Computed values

clean TiN(100) vs. amorphous Si3N4 (4.3 NH2/nm², 4.3 NH/nm²), initial uptake of bis(cyclopentadienyl)ruthenium after the inhibitor 3-hexyne (100 Pa; a layer with a one-molecule gap in each cell wherever it stays), 10 Pa precursor partial pressure
functional: transition-state theory on r2SCAN+rVV10 (no better than guessing on published processes)
remark: this method missed its lab check on sticking probabilities; first steps on ideal surfaces, not a film's selectivity; one patch of a glass that a learned potential made; the limits are for a further step that takes 1 s or no time; the slab has a lower form; this approach missed its lab check on selectivity; uptake on TiN(100) is rough
lower end of the estimated range of log10 of the TiN(100) versus Si3N4 uptake-rate ratio at 150 °C: 13.0
lower end of the estimated range of log10 of the TiN(100) versus Si3N4 uptake-rate ratio at 250 °C: 10.7
lower end of the estimated range of log10 of the TiN(100) versus Si3N4 uptake-rate ratio at 350 °C: 9.2
upper limit of lg(R_TiN(100)/R_Si3N4) at T = 150 °C: 16.8
upper limit of lg(R_TiN(100)/R_Si3N4) at T = 250 °C: 13.8
upper limit of lg(R_TiN(100)/R_Si3N4) at T = 350 °C: 11.7